DFT results

HISS predicts that N on Si's site next to Sn on Si's site in diamond cubic Si in Fd-3m (net spin 1 μB at charge 0 and 0 μB at charge -1) (remark: such values missed their lab check) has an emission width at 0 K (hole capture at charge -1) of 0.18 eV.